At the PBE0-D3(BJ)//ωB97X-D3(BJ) (ωB97X-V for some structures) level, the product complex of the gas-phase ligand exchange Mo(N(CH3)2)4 + BH3 → MoH(N(CH3)2)3 + BH2N(CH3)2 (spin singlet) (remark: not checked against measurements) shows a relative enthalpy at 298 K (vs. separated reactants) of -154.7 kJ mol⁻¹. At the RPBE//r2SCAN+rVV10 level, the reaction SiH3CH3(g) → SiH2CH3* + H* (dissociative adsorption) at facing atoms of two dimer rows (bare Si and bare Si) on unpassivated, adsorbate-free Si(001) surface, 2×1 (2.36 nm² supercell) (remark: not checked against measurements) shows an adsorption energy before reaction (negative if bound) of 0.08 eV. At the ωB97M-V//PBE0-D3(BJ) level, the gas-phase reaction B(hmds)3 → B(hmds)2 + hmds (hmds: bis(trimethylsilyl)amido) (remark: not checked against measurements) shows a bond strength as the dissociation enthalpy at T = 298 K of 466.9 kJ mol⁻¹, a free energy change ΔG for the reaction at 298 K, 1 bar of 370 kJ mol⁻¹, a free energy change ΔG for the reaction at 500 K, 1 bar of 309 kJ mol⁻¹ and a free energy change ΔG for the reaction at 700 K, 1 bar of 249 kJ mol⁻¹. At the r2SCAN with a full core hole level, an O atom (of a hydroxyl; neighbours Zn at 1.93 Å (which has 4 O), Zn at 2.05 Å (5 O), Zn at 2.06 Å (4 O); H at 0.984 Å; 0.98 Å from the defect) at interstitial H (charge +1; as a hydroxyl; nearest metals Zn at 2.3 Å, Zn at 2.6 Å, Zn at 2.6 Å, In at 2.7 Å and In at 2.8 Å) in amorphous In-Ga-Zn oxide (In:Ga:Zn = 1:1:2) (1 eV broadening, energy scale calibrated to ZnO's measured peak) (remark: such values missed their lab check; a learned potential made the glass) shows an O K-edge absorption onset at a cross section of 0.25 Mb of 533.87 eV, a normalized first moment of the O K-edge XAS spectrum over 528–548 eV of 539.70 eV and a X-ray energy at which the O K-edge absorption has its only peak of 538.7 eV. According to DFT-r2SCAN, Ca:Hf0.5Zr0.5O2 in the antipolar Pbca phase, 3.12 cation% Ca, with compensating V_O on 1.56% of O sites (epitaxial constraint: polar phase (111), biaxial strain -3%, orientation of lowest energy for this phase, 1 SQS, Zr16Hf15CaO63) (remark: not checked against measurements) has a relative energy (polar Pca2_1 film = 0) of -22.0 meV per formula unit. At the LDA + Kubo-Greenwood on PBEsol geometries level, antisite disorder in NbAl3 (I4/mmm) (D022 phase, LRO parameter η = 0.89, with 1 fully ordered and 0 fully disordered, no thermal vibrations, isotropic average) (remark: not checked against measurements; the true value may be far higher, owing to localization; may be somewhat high, as the method gives the perfect crystal a resistivity too; the host has few or slow carriers, so it may be off severalfold) shows an electrical resistivity in the T → 0 limit of 349 uOhm cm. At the DD-PBE0 on HSE06 geometries level, interstitial O in monoclinic ZrO2 (P21/c) (charge -1, spin 1/2, about C1 symmetry, nucleus: Zr with 7 O at 2.06 to 2.29 Å, 3.19 Å from the atom with the most spin) (remark: this charge is never the stable one; the isotropic part is numerically unsure by about 3 MHz; the isotropic part lacks core polarization) shows an isotropic hyperfine parameter a for zirconium-91 of 6.02 MHz. At the r2SCAN-D4/SMD//B3LYP-D4 level, the aqueous cleavage of the Si-O bond of Si(OH)2-O in the ring Si(OH)2O(SiH2O) (a cluster model of strained SiO2) by water (helped by H3PO4) (with 3 extra explicit water molecules and 1 M etchant, via an associative route) (remark: this method missed its lab check; the change with temperature is unreliable) shows a log10 k (Eyring, per bond, k in s⁻¹, 80 °C, 1 M etchant) of 7.0 and a log10 k (Eyring, per bond, k in s⁻¹, 160 °C, 1 M etchant) of 6.2. According to HSE06-D3(BJ)//r2SCAN+rVV10 with a CCSD(T) cluster correction, the etch step (*O)3SiH + HF(g) + H2O(g) → (*O)2SiHF + *OH + H2O(g) (HF breaking the Si-O back bond, with H2O as the proton's relay) on SiO2(101) surface in the α-cristobalite phase with a silanol number of 4.9 OH/nm² (single silanols) (cell area 1.63 nm²) (remark: r2SCAN+rVV10 missed its lab check on barriers; a better way to the gas may need less) has an effective barrier (largest energy rise from an earlier to a later state along the pathway, including desorption) of 1.33 eV. According to LAK on r2SCAN geometries, an In atom (neighbours O at 2.10, 2.10, 2.10 and 2.26 Å; nearest metal Zn at 2.89 Å; 1.81 Å from the defect) with the most spin in its sphere at an O vacancy (charge +1; the missing O was bonded to 1 In and 3 Zn; nearest metals Zn at 1.7 Å, In at 1.8 Å, Zn at 2.2 Å, Zn at 2.7 Å and In at 3.2 Å) in amorphous indium-zinc oxide (1:2 In:Zn) (remark: a learned potential made the glass; it may ionize in a larger cell; this form is never the stable one in HSE06) has a spin-up minus spin-down s-electron count in the atomic PAW sphere of 0.064 electrons, a p-electron spin moment of the atom within its PAW sphere of 0.048 electrons and a d-orbital spin population in the atom's PAW sphere of 0.008 electrons. According to optB88-vdW//rev-vdW-DF2, SiI4 adsorbed on Mo/Si-terminated tetragonal MoSi2(110) (remark: the same calculation in rev-vdW-DF2 missed its lab check) has an Ead (negative = bound) of -3.24 eV and an E_form (ref. HI(g), SiH4(g), H2(g)) of -5.97 eV. At the harmonic transition-state theory on RPBE//rev-vdW-DF2 level, CH2NH* dissociation to CH2N* + H* on the CoAl(110) surface exposing both Al and Co shows a log10 kf(200 °C) in s⁻¹ of 7.2, a log10 kf(300 °C) in s⁻¹ of 8.3, a log10 kf(400 °C) in s⁻¹ of 9.1, a log10 of the backward rate constant in site⁻¹ s⁻¹ at 300 °C and unit coverages of 2.1 and a log10 of the fraction of gas-phase collisions with the surface that lead to reaction at 300 °C of -0.4. At the PBE0-D3(BJ)//ωB97X-D3(BJ) level, the gas-phase reaction Si(CH3)2(N(CH3)2)2 + Si(OH)(OSiH3)3 → Si(CH3)2(N(CH3)2)(OSi(OSiH3)3) + HN(CH3)2 (second reactant: a molecular model of a lone silanol; surface modeled: silica) (remark: not checked against measurements) shows a ΔHr(T = 298 K) of -80.0 kJ mol⁻¹. At the DFT-PBEsol level, rutile TiO2 with 1 Y for Ti and 1 P for Ti in 8 formula units (lowest arrangement found, stress-free, space group P1, the ideal rutile cell's axes a ≤ b) (remark: the same calculation in PBEsol on the r2SCAN+rVV10 structure missed its lab check) shows an optical dielectric constant along the a axis of 5.47, a high-frequency dielectric constant along b of 5.72 and an ε∞ (E ∥ c) of 6.40. According to ωB97M-V//ωB97X-D3(BJ), gaseous MoMe(CO) (name: carbonyl(methyl)molybdenum) (remark: not checked against measurements) has a first vertical ionization energy of 7.55 eV, an IP_ad of 6.79 eV and a vertical electron affinity (VEA) of 0.73 eV. According to HSE06-D3(BJ)//r2SCAN+rVV10, the etch step (*N)2(*NH)TiF + HF(g) → (*N)2TiF2···*NH2 (HF adding across the Ti-N back bond (to *NH); Ti in place of the reacting Si atom) on β-Si3N4(0001) (NH2: 6.0 nm⁻², NH: 6.0 nm⁻²) (cell area 1.50 nm²) has a computed E_gap (thin slab, incl. surface states, before reaction) of 4.07 eV, a highest occupied level of the slab relative to the vacuum level before reaction of -5.10 eV, a position of the slab's lowest empty level prior to reaction, with the vacuum level set to zero of -1.03 eV, a computed HOMO–LUMO gap of the thin slab at the transition state, including surface states of 3.95 eV and a computed electronic band gap of the product-adsorbed thin slab, with surface states included of 3.66 eV.